First-principles data

Sb2Se2Te, neutral Se-on-Te antisite in a sheet, 35-atom cell / DFT (LDA) (remark: doubtful) / valence band maximum below the vacuum level: 5.18 eV
intermetallic RuPt2NiAl4 (Pmmm, no. 47) / DFT-r2SCAN / Debye temperature from elastic constants: 371.4 K